Computed values

amorphous InGaZnO4 cooled from the melt at 270 K/ps, O atom (bonded to 1 In and 2 Ga; 3.84 Å from the defect) at an O vacancy holding one H (charge +1; as H on metal; the missing O was bonded to 1 In and 3 Zn; nearest metals Zn at 1.9 Å, Zn at 1.9 Å, Zn at 2.3 Å, In at 2.4 Å and Ga at 3.6 Å) by r²SCAN (remark: such values missed their lab check; a learned potential made the glass) → C_Q (e²qQ/h) of ¹⁷O 5.36 MHz, EFG tensor asymmetry 0.82